Computed values

fcc Ir(111)/Si/fcc Ir(111) junction with 6.9 Si atoms per nm², stacking from bottom to top, close-packed rows parallel, leads aligned; PBEsol + Landauer transport (remark: the same calculation in r2SCAN missed its lab check on sharp joins of pure metals; an idealized interface); specific resistance: 0.623 fΩ m²; mean reflection coefficient for electrons: 54.1 %; Landauer conductance per unit area: 0.8693 ×10¹⁵ S/m²
Σ33 (118)[1-10] symmetric tilt grain boundary in fcc Cu; r²SCAN + Landauer transport (remark: this method missed its lab check; may include another fault beside the boundary; a lower structure may exist; may depend on the cell's size); specific resistance: 0.109 fΩ m²; mean reflection coefficient for electrons: 10.9 %; Landauer conductance per unit area: 0.9998 ×10¹⁵ S/m²
metal-to-metal interface of bcc W(110) with an interfacial N dose of 7 × 10¹⁴ at/cm², sequence from the lowest layer up, close-packed atomic rows parallel to each other; LAK + Landauer transport (remark: the same calculation in r2SCAN missed its lab check on sharp joins of pure metals; an idealized interface); specific resistance: 1.08 fΩ m²; mean reflection coefficient for electrons: 42.9 %; Landauer conductance per unit area: 0.3974 ×10¹⁵ S/m²
Σ13 (431)[-111] symmetric tilt grain boundary in bcc Mo; LAK + Landauer transport (remark: the same calculation in r2SCAN missed its lab check); specific resistance: 0.855 fΩ m²; mean reflection coefficient for electrons: 49.3 %; Landauer conductance per unit area: 0.5764 ×10¹⁵ S/m²